formula	space group	theory	result
orthorhombic PbHfO3	No. 55	r²SCAN, averaged at 300 K	mean hole mass 0.85 mₑ
CaGeN2	Pna21	r²SCAN, averaged at 300 K	mean hole mass 3.45 mₑ
HgAsO3	No. 162	r²SCAN+rVV10, averaged at 300 K	mean hole mass 0.79 mₑ
lithium copper tin selenide LiCuSnSe3	No. 8	a calculation of effective masses (r²SCAN on HSE06's structure, without spin-orbit coupling)	mean hole mass 0.76 mₑ; density-of-states mass of the electrons 0.15 mₑ; electron mass in the lightest direction 0.12 mₑ; electron mass in the heaviest direction 0.27 mₑ; electrons' distance to the next band at their edge 2.16 eV; density-of-states mass of the holes 2.45 mₑ